## tetragonal Ga6CoLa in No. 123
r²SCAN results
E_f: -0.43 eV/atom

## tetragonal In2AgNaS4 in No. 82
r2SCAN+rVV10 results
E_f: -0.79 eV/atom